Relaxed structures from a DFT study of Zn on Al's site near the interface of amorphous Al2O3 on amorphous In3GaZn2O8

They can include metastable forms and reference structures, such as a clean host or a free molecule. Learned potentials proposed many of the starting structures, and made any amorphous part.

A periodic cell (Al51Ga10In30O158Zn21, charge -1), relaxed in r2SCAN:
270
Lattice="11 0 0 0 11 0 0 0 26.1985" pbc="T T T"
O 7.52 9.499 0.225
O 0.297 10.089 0.203
In 8.206 3.548 0.422
In 2.549 3.772 0.66
O 5.55 7.23 0.7
Zn 6.904 0.25 0.795
Zn 3.559 0.354 0.766
O 9.205 5.196 1.049
Ga 5.726 5.33 1.046
In 3.446 7.481 1.093
O 1.279 7.75 1.145
In 9.361 9.11 1.076
O 5.977 3.211 1.153
O 3.851 5.246 1.421
In 0.071 6.042 1.417
Zn 0.037 2.425 1.613
O 9.169 2.251 1.708
O 3.248 9.692 1.746
O 3.281 2.038 1.922
Zn 1.311 9.713 1.954
O 1.026 3.987 2.261
O 5.849 0.115 2.439
O 9.438 7.505 2.421
O 0.851 0.8 2.562
O 8.846 10.512 2.588
In 5.337 2.128 2.789
O 6.509 5.639 2.78
Zn 8.448 5.738 2.76
O 3.889 7.277 3.164
Zn 4.136 5.199 3.429
Ga 10.324 0.09 3.51
Ga 2.334 1.537 3.481
Zn 8.865 2.718 3.543
O 0.56 6.51 3.619
In 4.262 9.447 3.58
O 0.248 9.443 3.653
O 7.156 1.964 3.955
O 9.434 4.493 4.038
Ga 10.189 7.738 4.136
O 4.714 3.524 4.2
O 6.134 8.915 4.225
In 7.255 10.691 4.162
O 3.52 0.354 4.297
In 0.647 4.435 4.317
Zn 2.297 7.117 4.318
O 10.028 1.486 4.618
In 6.42 6.885 4.614
O 2.661 5.28 4.836
O 1.76 2.577 4.891
O 8.542 7.122 5.026
O 2.937 8.71 5.252
Zn 1.175 9.491 5.405
In 6.299 2.877 5.64
O 8.821 10.143 5.605
O 6.854 4.991 5.716
O 10.845 8.085 5.916
O 6.324 0.472 5.991
Zn 4.299 0.495 6.065
In 8.966 4.952 6.098
In 3.116 3.898 6.239
O 0.128 4.843 6.309
O 5.134 6.903 6.291
In 9.157 1.026 6.496
Zn 1.167 1.584 6.528
O 4.5 2.376 6.619
O 8.107 2.929 6.771
In 8.882 8.385 6.885
O 1.139 10.652 6.899
Zn 0.385 6.556 7.094
In 3.88 8.242 7.154
Zn 5.856 5.464 7.358
O 10.596 2.051 7.478
O 4.285 10.29 7.631
O 9.359 6.387 7.68
O 2.122 2.801 7.759
O 1.791 7.736 7.886
O 7.154 8.694 8.012
In 6.436 10.721 8.002
O 4.162 4.7 8.113
Ga 0.927 9.44 8.242
O 8.366 0.522 8.402
In 3.999 2.517 8.722
O 10.175 9.091 8.794
O 5.95 1.672 8.912
In 7.776 2.747 8.886
O 6.822 4.802 8.952
In 0.36 2.966 9.136
Zn 8.646 5.559 9.298
O 4.372 8.01 9.261
O 9.436 3.808 9.75
Zn 2.27 7.464 9.85
O 1.823 9.604 9.859
In 3.965 10.077 9.901
O 3.266 1.051 10.05
In 6.544 8.135 9.963
In 4.826 5.162 10.11
In 9.236 0.032 10.211
O 6.094 10.196 10.188
O 10.865 1.251 10.336
O 1.846 3.636 10.414
O 8.48 7.159 10.44
Ga 10.146 7.995 10.355
O 0.508 6.818 10.583
Zn 1.49 0.373 10.692
O 4.662 3.19 10.723
Zn 5.958 1.529 10.927
O 7.953 1.641 10.905
O 3.198 6.268 11.082
O 5.982 6.477 11.222
O 9.788 9.463 11.512
Ga 3.039 2.637 11.582
In 1.447 5.199 11.837
In 9.18 2.902 11.979
O 3.751 9.517 12.015
Zn 7.824 6.395 12.206
O 2.102 1.187 12.363
In 4.43 7.446 12.401
O 10.845 3.901 12.495
O 5.345 1.18 12.722
O 8.023 4.557 12.688
O 2.956 3.978 12.839
O 6.191 8.538 12.751
Zn 5.526 10.309 12.921
O 10.012 1.29 13.307
Ga 9.883 8.933 13.31
O 8.636 7.579 13.539
O 0.639 8.428 13.544
Ga 0.822 1.43 13.635
In 2.43 9.589 13.594
O 1.001 5.608 13.92
O 3.109 7.507 13.978
Ga 5.943 2.039 14.221
O 5.711 3.879 14.208
Al 10.998 4.223 14.219
Al 7.518 4.223 14.349
O 7.77 2.409 14.426
Zn 3.853 4.398 14.399
O 1.276 10.951 14.639
Al 1.042 7.118 14.717
In 7.095 8.467 14.703
O 0.962 2.858 14.761
O 6.362 10.424 14.798
O 9.384 9.848 14.88
O 9.55 4.475 15.237
In 9.176 1.035 15.259
O 7.349 5.715 15.363
O 10.451 7.213 15.596
O 3.155 9.432 15.646
O 5.512 7.647 15.695
Al 3.659 7.651 15.824
O 5.285 1.604 15.927
O 4.042 5.748 15.858
Al 9.04 6.145 15.981
O 1.955 6.912 16.204
Al 10.006 8.826 16.218
O 3.025 3.524 16.265
Al 1.917 10.514 16.29
Al 6.14 0.088 16.408
Al 5.775 5.96 16.377
Al 1.283 2.639 16.54
O 10.439 2.063 16.707
Al 2.405 5.217 16.666
O 7.858 0.424 16.83
O 8.49 8.004 16.759
O 2.136 1.134 16.872
Al 4.567 2.902 16.948
O 0.385 9.693 16.925
O 0.69 4.356 16.974
Al 9.824 3.724 17.172
O 5.732 4.201 17.178
O 8.113 3.056 17.583
O 8.993 5.331 17.605
O 3.844 7.756 17.817
O 5.425 10.295 17.763
O 6.641 6.316 17.913
Al 7.25 4.577 18.088
O 2.623 10.231 18.232
Al 8.017 1.46 18.254
Al 7.774 7.571 18.314
O 2.537 5.325 18.429
Al 4.146 9.365 18.36
O 4.183 2.128 18.464
Al 2.577 1.15 18.686
O 1.46 2.616 18.721
Al 0.873 9.667 18.665
Al 2.704 6.985 18.906
Al 1.073 4.417 19.034
O 10.245 3.557 19.072
O 1.32 8.034 19.141
O 6.598 1.044 19.194
O 7.056 8.813 19.25
O 9.35 0.973 19.32
O 10.156 9.177 19.268
Al 10.906 1.918 19.436
O 0.018 5.825 19.431
O 0.814 0.27 19.501
O 8.844 6.937 19.736
Al 9.378 5.059 19.78
Al 10.696 7.51 19.849
O 7.572 4.543 19.866
Al 6.399 10.332 19.869
Al 5.041 1.722 19.967
O 4.6 9.334 20.191
Al 9.405 10.443 20.223
O 3.32 0.948 20.392
O 3.331 6.846 20.548
O 1.771 4.365 20.871
O 5.81 6.358 20.89
Zn 7.391 7.487 20.861
O 7.868 10.347 21.037
O 5.779 2.943 21.069
O 0.424 1.958 21.211
Al 6.276 4.687 21.186
O 5.543 0.414 21.279
Al 4.766 7.763 21.286
Al 0.931 0.243 21.381
Al 3.803 10.537 21.418
O 9.748 4.79 21.537
O 2.06 9.87 21.514
Al 2.861 5.55 21.643
O 0.033 7.535 21.586
O 10.368 10.483 21.683
Al 1.328 3.148 22.058
O 6.316 8.493 22.167
Al 6.446 1.732 22.315
O 4.179 4.666 22.348
Al 0.018 5.841 22.443
Al 1.642 8.214 22.358
O 3.599 8.292 22.593
Al 7.484 9.698 22.628
O 8.113 2.37 22.692
O 7.157 4.942 22.81
O 1.763 6.385 22.763
Al 8.806 4.211 22.944
O 2.671 2.433 23.028
O 3.952 10.954 23.248
O 0.523 4.088 23.281
O 0.947 0.431 23.407
O 8.924 8.997 23.438
Al 10.413 10.085 23.385
O 6.896 0.14 23.524
Al 4.053 3.431 23.539
O 5.51 2.415 23.712
O 9.723 5.963 23.702
Al 2.587 0.854 23.836
O 0.678 8.854 23.837
Al 6.476 5.799 24.225
Al 4.072 7.941 24.229
Al 8.556 1.646 24.267
O 4.923 6.471 24.269
Al 9.167 7.459 24.382
Al 5.333 10.846 24.364
O 9.782 0.393 24.55
O 9.305 3.426 24.6
O 7.49 7.152 24.843
Al 0.051 3.864 24.944
O 5.286 9.151 24.855
O 3.947 3.39 25.333
Al 0.486 0.619 25.35
O 2.734 8.088 25.35
O 2.309 0.593 25.521
O 7.424 1.822 25.638
Al 5.637 2.612 25.594
O 6.552 4.645 25.583
Al 0.943 8.437 25.602
O 0.432 2.345 25.845
O 10.192 7.795 25.776
Al 6.471 8.239 25.818
O 5.145 0.791 25.858
O 0.978 4.97 25.958

A periodic cell (Al51Ga10In30O158Zn21, charge -1), relaxed in r2SCAN:
270
Lattice="11 0 0 0 11 0 0 0 26.1985" pbc="T T T"
O 0.375 10.118 0.218
In 8.326 3.494 0.303
O 7.551 9.437 0.254
In 2.559 3.742 0.62
O 5.606 7.12 0.648
Zn 6.909 0.181 0.84
Zn 3.581 0.352 0.775
O 9.276 5.169 1.006
Ga 5.761 5.222 1.052
In 3.516 7.443 1.107
In 9.413 9.138 1.111
O 5.978 3.158 1.152
O 1.36 7.764 1.187
O 3.878 5.202 1.418
In 0.118 6.065 1.429
Zn 0.057 2.461 1.588
O 9.189 2.25 1.703
O 3.299 9.685 1.741
O 3.306 2.042 1.917
Zn 1.36 9.737 1.963
O 1.064 3.981 2.284
O 9.442 7.498 2.431
O 5.851 0.096 2.469
O 0.871 0.821 2.557
O 8.853 10.542 2.584
Zn 8.475 5.712 2.688
In 5.341 2.117 2.804
O 6.547 5.597 2.771
O 3.967 7.264 3.171
Zn 4.132 5.179 3.412
Ga 10.342 0.128 3.492
Ga 2.344 1.565 3.47
Zn 8.866 2.747 3.516
O 0.582 6.529 3.626
O 0.244 9.464 3.632
In 4.308 9.474 3.569
O 7.17 1.973 3.949
O 9.449 4.515 4.02
Ga 10.195 7.742 4.136
O 4.716 3.523 4.213
O 6.17 8.921 4.224
In 7.279 10.703 4.173
O 3.543 0.383 4.278
In 0.656 4.444 4.315
Zn 2.334 7.133 4.286
O 10.041 1.52 4.604
In 6.429 6.881 4.567
O 2.671 5.3 4.823
O 1.78 2.591 4.893
O 8.548 7.14 5.04
O 2.963 8.729 5.219
Zn 1.194 9.502 5.366
In 6.324 2.884 5.636
O 8.843 10.169 5.6
O 6.859 4.999 5.691
O 10.859 8.115 5.907
Zn 4.304 0.515 6.049
O 6.336 0.497 5.985
In 8.97 5.005 6.066
In 3.157 3.905 6.194
O 0.124 4.857 6.307
O 5.171 6.941 6.273
In 9.181 1.057 6.476
Zn 1.197 1.6 6.523
O 4.521 2.386 6.618
O 8.147 2.96 6.749
In 8.884 8.417 6.87
O 1.203 10.668 6.856
Zn 0.402 6.58 7.067
In 3.904 8.268 7.127
Zn 5.877 5.495 7.327
O 10.636 1.99 7.521
O 4.299 10.313 7.609
O 2.132 2.858 7.732
O 9.381 6.434 7.666
O 1.805 7.77 7.865
O 7.174 8.747 8.022
In 6.437 10.767 7.998
O 4.184 4.735 8.078
Ga 0.947 9.479 8.207
O 8.369 0.557 8.376
In 4.002 2.564 8.705
O 10.191 9.16 8.78
O 5.958 1.728 8.898
In 7.793 2.781 8.852
O 6.844 4.83 8.918
In 0.394 3.037 9.103
Zn 8.651 5.607 9.263
O 4.381 8.055 9.25
O 9.458 3.858 9.699
Zn 2.303 7.511 9.812
O 1.814 9.665 9.836
In 3.951 10.126 9.866
O 3.256 1.093 9.995
In 6.577 8.203 9.969
In 4.848 5.208 10.057
In 9.285 0.08 10.159
O 6.072 10.254 10.185
Ga 10.178 8.06 10.335
O 10.862 1.358 10.378
O 1.86 3.747 10.383
O 8.522 7.214 10.409
O 0.548 6.907 10.6
Zn 1.498 0.447 10.669
O 4.649 3.253 10.713
Zn 5.971 1.613 10.903
O 7.968 1.667 10.862
O 3.222 6.313 11.048
O 6.031 6.5 11.162
O 9.875 9.531 11.502
Ga 3.02 2.754 11.567
In 1.448 5.314 11.84
In 9.244 2.942 11.857
O 3.728 9.549 11.995
Zn 7.902 6.382 12.139
O 2.106 1.304 12.319
In 4.493 7.489 12.294
O 10.859 4.006 12.406
O 7.955 4.524 12.557
O 6.253 8.61 12.618
O 5.294 1.256 12.667
O 2.915 4.086 12.842
Zn 5.509 10.374 12.784
O 10.016 1.401 13.287
Ga 9.922 8.992 13.29
O 8.696 7.6 13.46
Ga 0.833 1.454 13.599
In 2.45 9.483 13.631
O 0.624 8.39 13.7
O 0.914 5.678 13.989
O 3.39 7.539 13.985
Al 10.953 4.243 14.135
Ga 5.894 2.073 14.182
O 5.686 3.916 14.21
Al 7.539 4.235 14.255
O 7.709 2.427 14.422
Zn 3.846 4.486 14.374
In 7.111 8.512 14.553
O 6.364 10.481 14.637
O 1.308 10.964 14.567
O 0.917 2.898 14.73
O 9.423 9.953 14.807
Al 0.758 7.103 14.925
O 9.428 4.536 14.971
In 9.138 1.103 15.214
O 7.273 5.737 15.29
O 3.042 9.392 15.694
O 10.21 7.269 15.818
Al 3.644 7.65 15.84
O 5.241 1.592 15.898
O 4.045 5.779 15.883
Al 8.954 5.996 15.932
O 5.599 7.709 15.887
O 1.92 6.895 16.203
Al 6.138 0.079 16.263
O 3.009 3.535 16.263
Al 9.76 8.966 16.283
Al 1.811 10.533 16.263
Al 5.771 5.864 16.363
Al 1.208 2.665 16.494
O 8.074 8.463 16.561
O 10.369 2.104 16.693
Al 2.377 5.205 16.686
O 7.812 0.438 16.785
O 2.027 1.156 16.87
Al 4.553 2.896 16.939
O 0.271 9.734 16.93
O 0.656 4.335 17.044
O 5.748 4.192 17.209
O 5.454 9.876 17.332
Al 9.749 3.611 17.443
O 8.9 5.211 17.511
Al 6.549 8.259 17.479
O 8.027 2.951 17.83
O 3.849 7.772 17.849
O 6.59 6.428 17.888
Al 7.258 4.586 18.164
O 2.586 10.27 18.2
Al 7.904 1.291 18.337
Al 4.096 9.424 18.336
O 4.184 2.053 18.426
O 2.571 5.312 18.438
Al 2.532 1.142 18.691
Al 0.819 9.627 18.665
O 1.426 2.584 18.815
Al 2.711 6.976 18.939
Al 1.134 4.382 19.093
O 1.326 8.012 19.133
O 6.872 8.796 19.136
O 6.457 0.688 19.178
O 10.194 3.51 19.222
O 10.158 9.098 19.298
O 9.318 0.9 19.359
Al 10.88 1.87 19.546
O 0.079 5.74 19.505
O 0.785 0.219 19.558
Al 5.042 1.593 19.937
O 7.557 4.642 19.939
Zn 7.274 7.069 19.901
Al 10.714 7.439 19.952
Al 9.438 5.056 20.065
O 4.526 9.391 20.139
O 9.058 6.806 20.231
Al 6.386 10.082 20.267
Al 9.459 10.364 20.262
O 3.352 0.9 20.383
O 3.369 6.837 20.559
O 1.879 4.312 20.899
O 5.816 6.36 20.944
O 5.858 2.865 20.958
O 7.963 10.278 21.11
O 0.439 1.913 21.289
Al 6.179 4.667 21.273
Al 4.809 7.781 21.282
Al 0.945 0.195 21.45
O 5.55 0.39 21.407
Al 3.796 10.508 21.48
Al 2.98 5.505 21.648
O 2.09 9.851 21.574
O 0.251 7.434 21.652
O 10.41 10.405 21.738
O 9.848 4.615 21.755
O 6.186 8.771 21.934
Al 1.41 3.095 22.084
O 4.352 4.561 22.249
Al 6.425 1.734 22.253
Al 1.755 8.152 22.418
Al 0.204 5.763 22.577
O 3.655 8.285 22.609
Al 7.576 9.503 22.641
O 8.123 2.144 22.709
O 7.194 4.775 22.826
Al 8.751 3.872 22.917
O 1.977 6.313 22.852
O 2.787 2.353 22.974
O 0.761 4.061 23.347
O 3.972 10.885 23.322
Al 10.486 9.985 23.435
O 0.983 0.411 23.461
Al 4.125 3.379 23.522
O 9.014 8.859 23.462
O 5.576 2.35 23.699
O 7.037 10.949 23.656
Al 2.631 0.835 23.884
O 0.776 8.807 23.89
O 10.154 5.97 23.976
Al 8.34 1.181 24.233
Al 6.575 5.702 24.226
O 5.028 6.391 24.151
Al 4.135 7.84 24.226
Al 5.383 10.725 24.381
Al 9.313 7.377 24.465
O 9.798 0.266 24.583
O 9.324 3.503 24.568
O 7.598 7.056 24.829
O 5.373 9.028 24.839
Al 0.02 4.057 24.921
O 4.003 3.359 25.303
Al 0.49 0.68 25.36
O 2.82 8.031 25.371
O 2.321 0.701 25.572
Al 5.676 2.553 25.606
O 6.601 4.555 25.58
O 7.446 1.733 25.658
Al 1.026 8.437 25.654
O 5.176 0.716 25.847
O 0.396 2.427 25.825
Al 6.562 8.143 25.818
O 10.257 7.836 25.877
O 1.059 5.02 26.002

A periodic cell (Al51Ga10In30O158Zn21, net moment 1 μB), relaxed in r2SCAN:
270
Lattice="11 0 0 0 11 0 0 0 26.1985" pbc="T T T"
O 0.346 10.081 0.217
In 8.287 3.512 0.338
O 7.542 9.468 0.251
O 5.564 7.148 0.643
In 2.559 3.748 0.654
Zn 6.927 0.22 0.842
Zn 3.583 0.342 0.776
O 9.236 5.182 1.019
Ga 5.743 5.25 1.057
In 3.48 7.449 1.113
In 9.397 9.117 1.105
O 5.962 3.178 1.154
O 1.324 7.737 1.171
O 3.862 5.216 1.424
In 0.094 6.035 1.429
Zn 0.045 2.427 1.621
O 9.176 2.248 1.702
O 3.276 9.675 1.741
O 3.29 2.034 1.915
Zn 1.341 9.719 1.966
O 1.04 3.976 2.279
O 9.434 7.495 2.429
O 5.842 0.106 2.452
O 0.861 0.797 2.566
O 8.846 10.536 2.578
Zn 8.457 5.718 2.716
In 5.329 2.122 2.804
O 6.525 5.62 2.773
O 3.942 7.268 3.174
Zn 4.137 5.196 3.425
Ga 10.326 0.103 3.512
Ga 2.336 1.546 3.474
Zn 8.863 2.741 3.523
O 0.571 6.518 3.622
O 0.239 9.447 3.634
In 4.29 9.464 3.573
O 7.161 1.973 3.943
O 9.442 4.51 4.024
Ga 10.191 7.736 4.134
O 4.711 3.53 4.213
O 6.157 8.925 4.221
In 7.268 10.704 4.164
O 3.547 0.379 4.277
In 0.649 4.441 4.322
Zn 2.315 7.131 4.298
O 10.04 1.516 4.604
In 6.425 6.89 4.581
O 2.66 5.298 4.823
O 1.776 2.586 4.888
O 8.543 7.137 5.035
O 2.95 8.728 5.226
Zn 1.183 9.498 5.375
In 6.322 2.885 5.635
O 8.85 10.168 5.58
O 6.855 5.001 5.694
O 10.853 8.107 5.907
Zn 4.31 0.511 6.047
O 6.344 0.498 5.986
In 8.967 5.002 6.072
In 3.158 3.902 6.188
O 0.119 4.855 6.314
O 5.157 6.934 6.275
In 9.173 1.05 6.474
Zn 1.189 1.604 6.52
O 4.52 2.383 6.615
O 8.146 2.959 6.748
In 8.884 8.419 6.867
O 1.17 10.676 6.857
Zn 0.398 6.578 7.074
In 3.895 8.267 7.132
Zn 5.869 5.492 7.328
O 10.627 2.015 7.505
O 4.296 10.312 7.608
O 2.127 2.855 7.728
O 9.375 6.435 7.666
O 1.797 7.774 7.868
O 7.169 8.746 8.009
In 6.436 10.767 8
O 4.176 4.73 8.075
Ga 0.938 9.481 8.211
O 8.37 0.559 8.375
In 4.003 2.561 8.7
O 10.182 9.162 8.782
O 5.956 1.726 8.899
In 7.788 2.782 8.851
O 6.837 4.83 8.916
In 0.389 3.048 9.099
Zn 8.642 5.611 9.261
O 4.376 8.052 9.25
O 9.452 3.862 9.699
Zn 2.295 7.516 9.816
O 1.812 9.67 9.835
In 3.95 10.129 9.863
O 3.253 1.097 9.993
In 6.572 8.197 9.955
In 4.835 5.213 10.056
In 9.277 0.082 10.166
O 6.073 10.247 10.184
Ga 10.17 8.061 10.335
O 10.857 1.363 10.366
O 1.85 3.755 10.382
O 8.515 7.215 10.411
O 0.543 6.913 10.607
Zn 1.492 0.452 10.659
O 4.644 3.257 10.71
Zn 5.967 1.626 10.905
O 7.963 1.675 10.863
O 3.215 6.317 11.053
O 6.026 6.5 11.161
O 9.868 9.531 11.504
Ga 3.013 2.756 11.556
In 9.242 2.954 11.85
In 1.441 5.32 11.843
O 3.733 9.554 11.992
Zn 7.893 6.388 12.141
O 2.1 1.307 12.311
In 4.492 7.494 12.291
O 10.848 4.024 12.418
O 7.965 4.534 12.58
O 6.255 8.607 12.625
O 5.297 1.256 12.668
O 2.903 4.083 12.838
Zn 5.517 10.375 12.774
O 10.013 1.41 13.28
Ga 9.923 8.988 13.287
O 8.702 7.591 13.475
Ga 0.83 1.464 13.588
In 2.451 9.495 13.62
O 0.626 8.398 13.706
O 0.922 5.679 14.011
O 3.384 7.552 13.982
Al 10.95 4.25 14.147
Ga 5.892 2.072 14.182
O 5.681 3.917 14.219
Al 7.531 4.233 14.266
O 7.704 2.431 14.44
Zn 3.841 4.49 14.358
In 7.119 8.523 14.55
O 6.365 10.484 14.64
O 1.306 10.974 14.558
O 0.912 2.9 14.731
O 9.414 9.953 14.804
Al 0.764 7.114 14.93
O 9.441 4.524 15.031
In 9.142 1.103 15.203
O 7.277 5.734 15.301
O 3.056 9.411 15.694
O 10.22 7.278 15.831
Al 3.645 7.665 15.828
O 5.237 1.59 15.9
O 4.038 5.788 15.87
Al 8.955 6.017 15.941
O 5.602 7.713 15.882
O 1.924 6.916 16.215
Al 1.815 10.55 16.244
Al 6.145 0.084 16.264
O 3.002 3.544 16.263
Al 5.761 5.87 16.344
Al 9.763 8.976 16.28
Al 1.209 2.669 16.488
O 8.081 8.456 16.573
O 10.368 2.105 16.696
Al 2.382 5.218 16.675
O 7.818 0.448 16.781
O 2.034 1.166 16.867
Al 4.547 2.899 16.928
O 0.278 9.75 16.918
O 0.652 4.343 17.047
O 5.737 4.2 17.193
Al 9.745 3.631 17.399
O 5.482 9.873 17.351
O 8.898 5.239 17.535
Al 6.546 8.256 17.474
O 8.019 2.972 17.839
O 3.862 7.783 17.846
O 6.577 6.427 17.883
Al 7.242 4.598 18.131
O 2.592 10.287 18.205
Al 7.903 1.302 18.327
Al 4.097 9.436 18.328
O 4.19 2.068 18.425
O 2.561 5.324 18.436
Al 0.829 9.653 18.645
Al 2.541 1.161 18.685
O 1.425 2.592 18.811
Al 2.717 6.99 18.92
Al 1.114 4.387 19.056
O 1.33 8.03 19.116
O 6.457 0.689 19.164
O 10.194 3.524 19.193
O 6.866 8.746 19.161
O 10.152 9.106 19.265
O 9.312 0.912 19.351
Al 10.874 1.877 19.528
O 0.046 5.768 19.451
O 0.775 0.227 19.553
Al 5.054 1.613 19.935
O 7.539 4.74 19.918
Zn 7.244 6.988 19.881
Al 10.728 7.468 19.885
Al 9.437 5.046 20.018
O 4.521 9.412 20.135
Al 9.454 10.372 20.244
O 9.054 6.845 20.261
Al 6.377 10.086 20.261
O 3.345 0.934 20.382
O 3.347 6.857 20.555
O 1.819 4.339 20.894
O 5.879 2.894 20.952
O 5.785 6.381 20.956
O 7.957 10.282 21.091
O 0.418 1.918 21.278
Al 6.126 4.684 21.316
Al 4.782 7.811 21.294
Al 0.933 0.203 21.443
O 5.551 0.423 21.39
Al 3.794 10.55 21.464
Al 2.939 5.519 21.622
O 0.225 7.413 21.608
O 2.088 9.861 21.558
O 9.835 4.606 21.696
O 10.408 10.385 21.718
O 6.155 8.808 21.944
Al 1.371 3.106 22.079
O 4.309 4.571 22.232
Al 6.44 1.752 22.269
Al 1.739 8.197 22.42
Al 0.124 5.737 22.57
O 3.618 8.275 22.621
Al 7.545 9.557 22.641
O 8.123 2.223 22.712
O 7.172 4.826 22.836
O 1.888 6.329 22.807
O 2.746 2.381 22.99
Al 8.762 3.975 22.961
O 3.967 10.911 23.297
O 0.971 0.408 23.442
O 0.694 4.063 23.351
Al 10.451 10.004 23.425
Al 4.096 3.397 23.529
O 8.974 8.898 23.455
O 7.022 0.027 23.627
O 5.556 2.388 23.691
O 9.922 5.973 23.823
Al 2.616 0.838 23.876
O 0.735 8.806 23.867
O 4.976 6.394 24.138
Al 8.373 1.281 24.239
Al 6.538 5.74 24.242
Al 4.12 7.865 24.241
Al 9.236 7.406 24.442
Al 5.375 10.765 24.371
O 9.79 0.286 24.576
O 9.329 3.447 24.595
O 7.534 7.106 24.839
O 5.35 9.066 24.836
Al 0.05 3.889 24.962
O 3.976 3.372 25.308
Al 0.492 0.62 25.369
O 2.783 8.027 25.36
O 2.318 0.627 25.557
Al 5.655 2.572 25.608
O 6.581 4.585 25.585
Al 0.991 8.415 25.642
O 7.428 1.761 25.661
O 5.159 0.744 25.838
O 10.228 7.807 25.836
Al 6.527 8.191 25.84
O 0.417 2.347 25.855
O 1.014 4.968 25.984
